DD-RSH-CAM predicts that the Nb vacancy (VNb) in AlNbO6Sr2 [Fm-3m, #225] has a trap level Et − Ev (-/2-) of 2.54 eV, a trap depth Ec − Et (-/2-) of 3.19 eV, a trap level Et − Ev (2-/5-) of 2.66 eV and a trap depth Ec − Et (2-/5-) of 3.06 eV.
r²SCAN predicts that the (001) surface of Ca5Ag3 [I4/mcm] (ending in 2 Ca over CaAg2) has a work function of 2.88 eV.
r²SCAN gives a (0001)-oriented Al5Co2 surface [P6_3/mmc, #194] (terminated by half a plane of Al, with 3 Al beneath) a work function of 3.74 eV.
r2SCAN+U predicts that a (11-20)-oriented CoO3Sn surface [R3c, #161] (O-terminated, with O and O beneath) has an on-site magnetic moment μ of the outermost Co atoms of 2.51 μB.
r2SCAN+rVV10 predicts that the (100) surface of Zn(NO3)2·2H2O [P21/c] (ending in O over H) has a surface formation energy of 0.27 J/m^2.
r²SCAN predicts that AsSc3Se2 [Immm, #71] has a formation energy from the elements of -1.78 eV atom⁻¹.
HSE gives a configurationally random alloy of Cu2ZnGeTe3.917S0.083 [I-4, #82] an Eg to the CB edge at the BZ-boundary k-point (0, 0, 1) of 0.93 eV.
r2SCAN+rVV10 gives the (011) surface of Y3C [Immm] (ending in Y over Y and C) a work function of 3.01 eV.
HSE gives a (102)-oriented SbScTe3 surface [Pnma, #62] (Te-terminated, with Sc beneath, from the bulk band edges) an E_vac − E_VBM of 5.21 eV.
r2SCAN with HSE06 band edges predicts that Cl on O's site in SrZr4(PO4)6 [R-3] (site 18f at 0.06 0.22 0.4) has a trap level Et − Ev (+/-) of 4.24 eV and a trap depth Ec − Et (+/-) of 2.18 eV.
r²SCAN gives a (01-15)-oriented Hf2Ru3Sb2 surface [R3m, #160] (Ru-terminated, with Hf and Ru beneath and, on the other side, Sb-terminated, with Ru beneath) an average surface energy of 2.07 J/m^2 and a mean direction-averaged surface stress (tensile positive) of 1.6 N/m.
r2SCAN with HSE06 band edges predicts that B on Sn's site in Heusler Ru2TiSn [Fm-3m] has a trap level Et − Ev (0/-) of 0.00 eV and a trap depth Ec − Et (0/-) of 0.67 eV.